compound  case  functional  remark  result
α-cristobalite SiO2(101) surface with 4.9 single silanols/nm²  etch step (*NH)2(*O)SiF + H(g) → (*NH)2SiHF + *O• (H• breaking the Si-O back bond, from the Si side; NH in place of two of the site's O neighbours), 1.63 nm² cell  rev-vdW-DF2//r2SCAN+rVV10  r2SCAN+rVV10 missed its lab check on barriers; a lower path may exist; semilocal DFT tends to lower or remove radicals' barriers; the saddle may be that of another motion  ΔE‡ relative to the adsorbed reactants 1.98 eV; energy of the transition state with respect to the infinitely separated reactants 1.89 eV; reverse barrier (from the adsorbed state) 1.15 eV; overall energy barrier (largest rise from any state to a later one) 1.98 eV
Ge(100)-(2×1), with one I on each dimer atom  etch step (*Ge)2(*GeI)GeI + H2O(g) → (*Ge)2GeI(OH) + *GeHI (H2O breaking the Ge-Ge dimer bond), 1.28 nm² cell  HSE06-D3(BJ)//r2SCAN+rVV10 with a ωB97M-V cluster correction  r2SCAN+rVV10 missed its lab check on barriers  intrinsic barrier from the adsorbed state 2.28 eV; E_TS − E_separated reactants 2.08 eV; reverse reaction barrier 0.95 eV